First-principles data

Al3AgNi2 [No. 123], (110) face, 4.1 Å thick film; r2SCAN+rVV10 (remark: doubtful); electronic density of states near the Fermi level (within about 0.2 eV): 0.494 states/eV per atom
CrZr2N3 [No. 71], (001) face, 9.3 Å thick film; HSE06; calculated band gap E_g: 0.00 eV
AgPdLa2Ge2 [No. 187], (11-20) face, 11.0 Å thick film; r²SCAN; calculated band gap E_g: 0.00 eV
BiSr4Br5 [No. 12]; r²SCAN; harmonic mean of the directional hole effective masses: 0.539 mₑ
ZnMgSe2 [No. 26], P-for-Se substitution (site 2 of 2), substitution level 1/16; LDA; calculated width of the largest electronic gap close to E_F: 1.463 eV; calculated occupied-unoccupied gap: 0.000 eV
Y2CI2 [No. 166], Ge-for-C substitution, substitution level 1/7; DD-RSH-CAM; calculated width of the largest electronic gap close to E_F: 1.215 eV; calculated occupied-unoccupied gap: 1.215 eV
FeCa2O3Br [No. 129]; BEEF-vdW (remark: not the ground state; doubtful: differences from other cells or methods may come from unequal k-meshes, smearings or other settings); spin polarization near the Fermi level: -73.41 %
Nb6Ti2Zr [No. 12], (001) face, 14.0 Å thick film; PBEsol; WF: 4.53 eV